formula & space group & system & method & remark & highest zone-center phonon frequency [cm-1] \\
\hline
In2GaAlSe6 & P-6m2 & - & PBEsol+D3 & without LO-TO splitting & 367 \\
Al2PAs & P-4m2 & +3.6% shear strain between [100] and [001] & GFN1-xTB (tight binding) & without LO-TO splitting & 391 \\
antiperovskite Cr3GaN & - & biaxial ε_∥ = -2.4%, (001) plane & GGA-PBE & without LO-TO splitting & 744 \\
RuAl & #198 & - & DFT-LDA & without LO-TO splitting & 413 \\